DFT-HSE06 predicts that ordered PbS0.8Te0.2 (space group R-3m, No. 166) ((11-20) biaxial strain, ε = +2%) has a calculated smallest direct gap of 0.959 eV, a strain energy per atom of 6.649 meV per atom and an average in-plane stress (tensile positive) of 1.842 GPa.

BEEF-vdW gives SnZnSe2 (space group Cm, No. 8) an electron effective mass m* of 0.74 mₑ.

SevenNet-l3i5 (machine-learned potential) predicts that FeIrNi (space group I4mm, No. 107) (remark: doubtful: it relaxed to a cell whose proportions differ from the given one's by over 8%) has an incompressibility of 201 GPa.

GW (G0W0@HSE06) predicts that ilmenite-type ZnSiO3 (space group R-3, No. 148) has a calculated smallest direct gap of 7.192 eV.

BEEF-vdW gives ordered TiSe0.5S0.5 (space group Imma, No. 74) (remark: doubtful: it relaxed to a cell whose proportions differ from the given one's by over 8%) a formation energy per atom of -1.19 eV/atom.

r2SCAN+rVV10 gives ZrSn2SSe5 (space group P3m1, No. 156) (remark: without LO-TO splitting) a highest Γ-point phonon frequency of 319 cm-1.

DFT-HSE06 gives Na2CuTaS4 (space group I-42m, No. 121) a lowest zone-centre optic mode frequency (negative when imaginary) of 63.16 cm-1.

HISS gives Ag3AsS4 (space group I-42m, No. 121) a calculated smallest direct gap of 2.286 eV.

DFT-r2SCAN predicts that Mo3Ag (space group P2/m, No. 10) has a lattice parameter along the a axis of 2.657 Å, a cell parameter along the b axis of 4.487 Å, a unit-cell parameter c of 5.486 Å, a theoretical density of 10.27 g/cm³, an average nearest-neighbor distance of 2.657 Å and a β angle of the conventional unit cell of 102.1 degrees.

B3LYP gives MgCN2 (space group P63/mmc, No. 194) ([1-100] axis strained by -3.6%, remaining dimensions unchanged) a calculated smallest direct gap of 5.670 eV.

optB86b-vdW gives Mg2IrAl3 (space group P63/mmc, No. 194) a cell volume per atom of 16.7 Å³/atom.

DFT-r2SCAN gives Zr4SiC2S (space group P-6m2, No. 187) a cell volume per atom of 15.9 Å³/atom.

PET-OMAD-S (machine-learned potential) predicts that Ta2Pd3RhAl2 (space group I4mm, No. 107) has an incompressibility of 192 GPa.

DFT-r2SCAN predicts that In3GaN2SbP (space group Cm, No. 8) has a near-Fermi-level density of states (DOS, window half-width ≈ 0.2 eV) of 0.091 states/eV per atom.

DFT-PBEsol gives Pb3Sn3S2Se4 (space group P-3m1, No. 164) (under uniaxial strain of +1.5% in the [1-100] direction) a cell volume per atom of 26.5 Å³/atom.

TM predicts that NiAg (space group R-3m) has a formation energy per atom of 0.22 eV/atom.

DFT-r2SCAN predicts that Mo2RuAl (space group P4mm, No. 99) (at the lattice parameters of Mo2RuCu) has a near-Fermi-level density of states (DOS, window half-width ≈ 0.2 eV) of 0.712 states/eV per atom, a mean Fermi velocity ⟨v_F⟩ of 3.479 10⁵ m/s, a Drude plasma energy ħω_p averaged over directions of 4.567 eV, a basal-plane Drude plasma energy ħω_p of 4.583 eV, an intraband plasma energy for polarisation parallel to the c axis of 4.534 eV and a ⟨ρλ⟩ (orientational average) of 10.62 10⁻¹⁶ Ω m².

DD-r2SCANH gives BaZnOPo (space group P63mc, No. 186) a calculated smallest direct gap of 2.241 eV.

PET-OMAD-S (machine-learned potential) predicts that CaMgAgAuGa (space group C2221, No. 20) (remark: without LO-TO splitting) has a highest Γ-point phonon frequency of 261 cm-1.

r2SCAN+D3(BJ) gives HfZr2S2Se4 (space group P3m1, No. 156) ((0001) biaxial strain, ε = -1.5%) a calculated smallest direct gap of 1.157 eV.

SOGGA predicts that ordered AuMg0.5Zn0.5 (space group P4/mmm, No. 123) (at the lattice parameters of Au2AgZn) has a near-Fermi-level density of states (DOS, window half-width ≈ 0.2 eV) of 0.246 states/eV per atom.

DFT-HSE06 gives NiAg2Sn2 (space group P-6m2) a lowest zone-centre optic mode frequency (negative when imaginary) of 72.69 cm-1.

DFT-r2SCAN predicts that NaRhTe2 (space group R-3m) has a cell volume per atom of 25.4 Å³/atom.

rVV10 predicts that K2YO6I (space group Fm-3m, No. 225) ((001) biaxial strain, ε = +2%) has a strain energy per atom of 9.504 meV per atom and an average in-plane stress (tensile positive) of 5.014 GPa.